Within optB88-vdW//r²SCAN+rVV10, MoCl5 adsorbed on a full inhibitor layer of aniline (bound by aniline → C6H6N* + ½ H2; 2.0 per nm²), less one molecule per cell, on W(110) (clean surface) (cell footprint 1.48 nm²) (remark: not checked against measurements) is found to have a molecular E_ads, negative for exothermic adsorption of -6.54 eV.
The copper interstitial in quartz (SiO2) (P3221, #154) (spin magnetic moments of 0 and 1 μB in charge states +1 and 0, respectively) was studied in r2SCAN (remark: one charge is never the lowest (negative U); one vibration describes it poorly; from an extrapolated curve; such barriers missed their lab check, and real ones can be far lower), where its classical electron capture barrier at charge +1 from the configuration coordinate diagram equals 0.08 eV, its electron capture barrier from Marcus theory (initial charge state +1) equals 0.14 eV and its hole capture barrier from Marcus theory (initial charge state 0) equals 1.14 eV.